Computed values

PET-MAD, by classical dynamics gives orthorhombic SrCaLaCu₂ZnSi₃ (Ama2) (temperature: 1200) an average coefficient of linear thermal expansion between 300 K and 1200 K from MD simulations using a universal machine-learning potential of 13.5 ppm/°C.
PET-MAD, by classical dynamics predicts that half-Heusler LiMgSb (F-43m) (temperature: 1200) has an average coefficient of linear thermal expansion between 300 K and 1200 K from MD simulations using a universal machine-learning potential of 23.2 ppm/°C.
PET-MAD, by classical dynamics gives tetragonal ReRuAlSi₂ (I4mm) (temperature: 1200) an average coefficient of linear thermal expansion between 300 K and 1200 K from MD simulations using a universal machine-learning potential of 8.3 ppm/°C.
PET-MAD, by classical dynamics gives tetragonal BeAl₂SnAs₄ (I4̄) (temperature: 1200) an average coefficient of linear thermal expansion between 300 K and 1200 K from MD simulations using a universal machine-learning potential of 8.2 ppm/°C.